First-principles data

Task: estimate the r2SCAN+rVV10//rev-vdW-DF2 result for the reaction Ir(CH2CHCH2)3(g) → Ir(s) + 21/4 C(s) + 15/4 CH4(g) (remark: this method missed its lab check, putting depositions too far uphill).
Answer: ΔE_rxn (electronic) -5.74 eV, ΔG_rxn (200 °C, each gas at 1 bar) -7.47 eV, ΔG_rxn (300 °C, each gas at 1 bar) -7.79 eV and ΔG_rxn (400 °C, each gas at 1 bar) -8.11 eV

Q: What does rev-vdW-DF2 give for the reaction 1/2 [RuF5]2(g) + 5/2 HCOOH(g) → Ru(s) + 5/2 CO2(g) + 5 HF(g) (remark: this method missed its lab check, putting depositions too far uphill)?
A: The ΔE_rxn (electronic) is -3.44 eV, the ΔG_rxn (200 °C, each gas at 1 bar) is -6.45 eV, the ΔG_rxn (300 °C, each gas at 1 bar) is -7.04 eV and the ΔG_rxn (400 °C, each gas at 1 bar) is -7.62 eV.